Simulation summary

r2SCAN run on LaMnCuGe2 (P4/nmm) finished: root-mean-square Fermi velocity = 2.90 10⁵ m/s